Simulation summary

Co1 Ir1 (100) in Pnma, #62, 9.1 Å thick layer by r²SCAN => magnetic moment per atom 1.2 Bohr magnetons per atom
Ru1 Si1 Ti1 in Pnma, #62, Hf_{Ti} center, 1 out of 8 by r²SCAN+SOC => DOS within ~0.4 eV of E_F 0.438 states/eV per atom
Ba7 O1 Sb4 (010) in C2/m, #12, 8.5 Å thick layer by HISS+SOC => computed smallest direct gap 0.998 eV
In3 Sc3 Se8 Ti1 in R-3m, #166 by r²SCAN+D3(BJ)-ATM => ΔH_f -1.4 eV atom⁻¹